Formula  Space group  Functional  Result
orthorhombic Ba$_{6}$AuZn$_{5}$  Cmmm  r2SCAN  states at Fermi level with spin-orbit coupling 0.82 per eV per atom
Au4InBi2Sb  I4/mmm  r²SCAN+rVV10  states at Fermi level with spin-orbit coupling 0.44 per eV per atom
orthorhombic ZrTaFe  Amm2  r2SCAN  states at Fermi level with spin-orbit coupling 0.73 per eV per atom; cohesive energy with spin-orbit coupling 5.94 eV/atom
MgHfZrPd  P4mm  r2SCAN  states at Fermi level with spin-orbit coupling 0.51 per eV per atom
orthorhombic LuOsB$_{4}$  Pbam  r2SCAN  states at Fermi level with spin-orbit coupling 0.14 per eV per atom; cohesive energy with spin-orbit coupling 6.75 eV/atom
orthorhombic YScHf$_{2}$N$_{4}$  Imma  r2SCAN  states at Fermi level with spin-orbit coupling 0.21 per eV per atom; cohesive energy with spin-orbit coupling 6.93 eV/atom
triclinic MgAu$_{8}$Ga$_{2}$  P$\bar{1}$  r2SCAN  states at Fermi level with spin-orbit coupling 0.22 per eV per atom
orthorhombic Sr$_{3}$Pt$_{2}$Si$_{2}$  Immm  r2SCAN  states at Fermi level with spin-orbit coupling 0.64 per eV per atom
La4RhIrSe2  P2/m  r²SCAN+rVV10  states at Fermi level with spin-orbit coupling 0.64 per eV per atom
orthorhombic Ba$_{4}$Ag$_{3}$Au  Pmm2  r2SCAN  states at Fermi level with spin-orbit coupling 0.76 per eV per atom
Ca2MgPt3Ge4  P-4m2  r2SCAN  states at Fermi level with spin-orbit coupling 0.44 per eV per atom
tetragonal Sr$_{2}$MgPt$_{4}$Ge$_{3}$  P$\bar{4}$m2  r2SCAN  states at Fermi level with spin-orbit coupling 0.51 per eV per atom
orthorhombic Zr$_{2}$TaAg  Pmmm  r2SCAN  states at Fermi level with spin-orbit coupling 0.81 per eV per atom
monoclinic V$_{6}$W$_{3}$Mo  P2$_{1}$/m  r2SCAN  states at Fermi level with spin-orbit coupling 0.90 per eV per atom
orthorhombic Sr$_{2}$PdPtSn$_{4}$  Amm2  r2SCAN  states at Fermi level with spin-orbit coupling 0.32 per eV per atom
Mg3RhBi  Pm  r2SCAN  states at Fermi level with spin-orbit coupling 0.32 per eV per atom
orthorhombic Sc$_{6}$Fe$_{2}$Pt  Immm  r2SCAN  states at Fermi level with spin-orbit coupling 0.92 per eV per atom; cohesive energy with spin-orbit coupling 4.59 eV/atom
Pd6Sb2Se  P-62m  r2SCAN  states at Fermi level with spin-orbit coupling 0.65 per eV per atom
CuSnAs  P3m1  r2SCAN  states at Fermi level with spin-orbit coupling 0.23 per eV per atom
monoclinic Ag$_{6}$Au$_{5}$Ga  C2/m  r2SCAN  states at Fermi level with spin-orbit coupling 0.27 per eV per atom
tetragonal VCr$_{4}$Ir$_{5}$  P4/mmm  r2SCAN  states at Fermi level with spin-orbit coupling 1.14 per eV per atom; cohesive energy with spin-orbit coupling 5.35 eV/atom
rhombohedral Zr$_{3}$TaFe$_{8}$  R3m  r2SCAN  states at Fermi level with spin-orbit coupling 0.59 per eV per atom; cohesive energy with spin-orbit coupling 5.25 eV/atom
monoclinic AuSiTe  C2/m  r²SCAN+rVV10  states at Fermi level with spin-orbit coupling 0.30 per eV per atom
tetragonal Ti$_{10}$CoSnSb$_{4}$  I422  r2SCAN  states at Fermi level with spin-orbit coupling 0.73 per eV per atom
tetragonal Ba$_{2}$Au$_{4}$BiSb$_{3}$  P$\bar{4}$m2  r²SCAN+rVV10  states at Fermi level with spin-orbit coupling 0.40 per eV per atom
orthorhombic CaPt$_{5}$P$_{2}$  Immm  r2SCAN  states at Fermi level with spin-orbit coupling 0.46 per eV per atom; cohesive energy with spin-orbit coupling 5.00 eV/atom
rhombohedral Ca$_{3}$Pt$_{7}$Ga$_{2}$  R$\bar{3}$m  r2SCAN  states at Fermi level with spin-orbit coupling 0.35 per eV per atom
tetragonal Pd$_{4}$PtCu$_{4}$  I4/mmm  r2SCAN  states at Fermi level with spin-orbit coupling 0.60 per eV per atom
tetragonal GdSbS  P4/nmm  r2SCAN  states at Fermi level with spin-orbit coupling 0.09 per eV per atom
rhombohedral AuSn$_{2}$Sb  R3m  r²SCAN+rVV10  states at Fermi level with spin-orbit coupling 0.50 per eV per atom
tetragonal CrPt$_{2}$  I4/mmm  r2SCAN  states at Fermi level with spin-orbit coupling 0.63 per eV per atom; cohesive energy with spin-orbit coupling 4.99 eV/atom
orthorhombic Mg$_{6}$PtIn$_{3}$  Pnnm  r2SCAN  states at Fermi level with spin-orbit coupling 0.33 per eV per atom